Compound; Symmetry; System; Method; Remark; Result
Zn₃La₄Si₅; #187; -; mBEEF; -; DOS within ~0.4 eV of EF 0.435 states/eV per atom
Al₂YLa; #225; nickel substitutional on aluminum, 1 out of 16; PBEsol; -; DOS within ~0.4 eV of EF 0.574 states/eV per atom
Zn₂La₁₃; #2; -; HISS; -; DOS within ~0.4 eV of EF 1.071 states/eV per atom
Al₄Ba₇Ge₉; #42; -; HSE06; -; DOS within ~0.4 eV of EF 0.266 states/eV per atom
L12 TiIr3; Pm-3m; Cd substituting for Ir, 1 in 24; OFR2; -; DOS within ~0.4 eV of EF 0.704 states/eV per atom
Ag3SiTe4; I-42m; Se substituting for Te, 1 in 16; HSE03; -; DOS within ~0.4 eV of EF 0.477 states/eV per atom
W₃TaN₄; #25; tin substitutional on tungsten (site 2 of 3), 1 out of 12; HSEsol; -; DOS within ~0.4 eV of EF 0.230 states/eV per atom
CoNi6Cu; P4/mmm; Ag substituting for Ni (next to 4 Co and 8 Ni), 1 in 24; r2SCAN; -; "DOS within ~0.4 eV of EF 1.014 states/eV per atom; spin polarization P close to the Fermi level -70.79 %; total magnetic moment per cell 22.95 μ_B; max. atomic spin moment ms 2.108 μ_B"
GaNiRh₂Sc₄; #166; hafnium substitutional on scandium (next to 1 Ga, 3 Ni, 4 Rh and 6 Sc), 1 out of 16; r²SCAN+SOC; -; DOS within ~0.4 eV of EF 0.555 states/eV per atom
NiFe₇; #123; manganese substitutional on iron (site 2 of 3), 1 out of 28; PBEsol; doubtful; "DOS within ~0.4 eV of EF 1.304 states/eV per atom; spin polarization P close to the Fermi level 7.60 %; total magnetic moment per cell 26.46 μ_B; max. atomic spin moment ms 2.082 μ_B"
In₂Pt; #225; -; HSEsol; -; DOS within ~0.4 eV of EF 0.320 states/eV per atom
IrNiSi4; R-3m; Ge substituting for Si (4-fold site), 1 in 16; PBEsol; -; DOS within ~0.4 eV of EF 0.257 states/eV per atom
GaPd₄La; #65; -; HSE06; -; DOS within ~0.4 eV of EF 0.274 states/eV per atom
LaTa4O12; Im-3m; -; MS-B86bl; -; DOS within ~0.4 eV of EF 0.381 states/eV per atom
Rh₅VSc₂B₂; #127; -; PBEsol; -; "DOS within ~0.4 eV of EF 0.597 states/eV per atom; spin polarization P close to the Fermi level 30.91 %; max. atomic spin moment ms 0.733 μ_B"
A7 antimony; -; -; HSE06; -; DOS within ~0.4 eV of EF 0.099 states/eV per atom